Within PET-OMat-S (machine-learned potential), C14 Laves phase Re$_{2}$Zr is found to have an enthalpy of formation of -0.38 eV/atom. Within PET-OMAD-S (machine-learned potential), monoclinic B$_{3}$InN$_{2}$P$_{2}$ (space group No. 8) is found to have an enthalpy of formation of -0.09 eV/atom. Within optB88-vdW, trigonal AlGa$_{3}$In$_{2}$Sb$_{6}$ (space group No. 157) (remark: doubtful: it includes the strain energy of another functional's geometry) is found to have an enthalpy of formation of -0.11 eV/atom. Mo3S4Se2 (space group Cm) was studied in r2SCAN (remark: doubtful: it includes the strain energy of another functional's geometry), where its enthalpy of formation equals -0.90 eV/atom. Within PET-OMat-S (machine-learned potential), trigonal AlN$_{3}$Sc$_{2}$ (space group No. 164) is found to have an enthalpy of formation of -1.67 eV/atom. Within r²SCAN+D4+SOC, BiSbTe3 (space group R3m) (remark: doubtful: it includes the strain energy of another functional's geometry) is found to have an enthalpy of formation of -0.15 eV/atom. Within WC, a nanosheet of S$_{6}$Sn$_{2}$Ti is found to have an enthalpy of formation of -0.73 eV/atom. Ga5P2As3 (space group Imm2) was studied in PET-OMat-S (machine-learned potential), where its enthalpy of formation equals -0.36 eV/atom.